Within r2SCAN+rVV10//rev-vdW-DF2, the loss of one H atom from adsorbed SiH4 to the Mo(110) surface, leaving SiH3* and H*, at a bromine precoverage of 3.6 atoms per nm² (periodic surface cell of 1.12 square nanometres) (remark: the same calculation in rev-vdW-DF2 missed its lab check on clean surfaces' barriers; an adsorbed state may be short-lived; it may split as it lands) is found to have an E_TS − E_IS, with the adsorbed reactant as initial state of 0.06 eV.
Within rev-vdW-DF2, BOC(CH3)(CHC(CH3)(O))* → acac* + B* on the Ru(0001) surface (acac: acetylacetonate) (remark: this method missed its lab check) is found to have an E_TS − E_IS, with the adsorbed reactant as initial state of 1.25 eV.